Task: estimate the HSE06 hybrid DFT result for neutral Pd on the In site (next to 7 Pd and 1 Pt) in Pt-Pd-In compound PtPd3In4 [R-3m] (relative to the pure elements, supercell of 32 atoms) (remark: doubtful: it includes the strain energy of another functional's geometry).
Answer: formation energy 0.25 eV